Simulation summary

1. clean Cu(100) single-crystal surface, ordered monolayer of the carboxylic acid C12H24O2 (R-COOH → RCOO* + ½ H2, R = undecyl), molecules packed at 4.51 per nm², 2 to a cell: rev-vdW-DF2 (remark: this kind of calculation missed its lab check; such changes were mostly too negative) work function change upon coating -0.76 eV